DFT results

Within PET-MAD-S 1.6 (machine-learned potential), Sc6GaC2Bi (space group P4/mmm) is found to have a min. optical phonon freq. at Γ (imag. as negative) of 91.64 cm^-1.
Ca3In2N4 (space group C2/c) was studied in GLLB-SC, where its calculated band gap Eg equals 2.08 eV.